{"compound": "B₄Co₆LuY", "space_group": "P6/mmm", "method": "WC", "remark": "doubtful: it includes the strain energy of another functional's geometry", "formation energy referenced to the P6/mmm phases of YCo₃B₂ and LuCo₃B₂ [meV per atom]": 0.998}